{"compound": "Si-doped (10-11)[1-210] symmetric tilt GB in hcp Ru", "system": "0.66 nm² per solute atom", "method": "DFT (r2SCAN)", "remark": "this method missed its lab check", "segregation energy at the preferred site with respect to the substitutional position in bulk Ru (negative = exothermic) [eV]": -0.84}